formula	symmetry	method	remark	result
MoMg₆	Fm-3m	EAM (force field)	without LO-TO splitting	maximum zone-center phonon frequency (no LO-TO splitting) 326 cm⁻¹
CsSnPBr₆	P312	DFT (PBEsol)	-	G_VRH 2.33 GPa; Young's modulus (Voigt–Reuss–Hill average) 6.57 GPa; second-order elastic constant C11 18.79 GPa; second-order elastic constant C12 15.66 GPa; second-order elastic constant C13 9.25 GPa